Calculated properties

According to GFN1-xTB (tight binding), paraguanajuatite (Bi2Se3) (+1% biaxial strain in the (0001) plane) has an energy relative to the unstrained cell of 1.215 meV/atom and a mean in-plane stress, positive in tension of 0.743 GPa.
According to MACE-MPA-0+D3(BJ) (machine-learned potential), GaInZn3O6 (space group R3m) (+3.6% biaxial strain in the (0001) plane) has an energy relative to the unstrained cell of 21.19 meV/atom and a mean in-plane stress, positive in tension of 7.381 GPa.